Simulation summary

ordered BaSi1.5Ge0.5 (space group No. 5) was studied in DFT-PBEsol, where its unit-cell parameter a equals 6.558 angstrom, its b lattice parameter equals 14.22 angstrom, its lattice constant c equals 4.567 angstrom, its ρ equals 4.688 g/cm³ and its average nearest-neighbor distance ⟨dNN⟩ equals 2.683 angstrom.

Ni2GeSi (space group Pmm2) was studied in DFT-PBE, where its unit-cell parameter a equals 3.185 angstrom, its b lattice parameter equals 3.284 angstrom, its lattice constant c equals 4.804 angstrom, its ρ equals 7.207 g/cm³, its average nearest-neighbor distance ⟨dNN⟩ equals 2.368 angstrom and its distance from silicon to the closest atom in its first coordination shell equals 2.337 angstrom.

NiWMo2 (space group No. 35) was studied in DFT-PBEsol, where its unit-cell parameter a equals 3.219 angstrom, its b lattice parameter equals 4.223 angstrom, its lattice constant c equals 8.378 angstrom, its ρ equals 12.67 g/cm³, its average nearest-neighbor distance ⟨dNN⟩ equals 2.560 angstrom and its distance from nickel to the closest atom in its first coordination shell equals 2.526 angstrom.

Within DFT-PBE, WMo7N8 (space group Cm) is found to have a unit-cell parameter a of 9.968 angstrom, a b lattice parameter of 5.735 angstrom, a lattice constant c of 5.667 angstrom, a ρ of 9.918 g/cm³, an average nearest-neighbor distance ⟨dNN⟩ of 2.153 angstrom and a lattice angle β of the conventional cell of 90.03 °.